First-principles data

According to spin-polarised G0W0 from HSE06 (with r2SCAN+U's spin-orbit coupling added), K3O8V3 in P-3m1, No. 164 has a splitting of the conduction edge between the spins by G0W0 from HSE06 with spin-orbit coupling of 0.00 eV, a band gap by G0W0 from HSE06 with spin-orbit coupling of 3.38 eV and a margin from the conduction edge up to the lowest empty d level by G0W0 from HSE06 with spin-orbit coupling of 0.00 eV.
According to spin-polarised G0W0 from HSE06 (with r2SCAN+U's spin-orbit coupling added), O7P2V in P21, No. 4 has a splitting of the conduction edge between the spins by G0W0 from HSE06 with spin-orbit coupling of 0.63 eV, a band gap by G0W0 from HSE06 with spin-orbit coupling of 3.72 eV and a margin from the conduction edge up to the lowest empty d level by G0W0 from HSE06 with spin-orbit coupling of 0.00 eV.